Calculated properties

1. nickel trifluoride (NiF3) in C2/c: r²SCAN+U spin polarisation of a current along its best direction 0.0 %, largest altermagnetic splitting 0.00 eV, mean altermagnetic splitting 0.000 eV, lead of the best altermagnetic order over the best other -433.3 meV per magnetic atom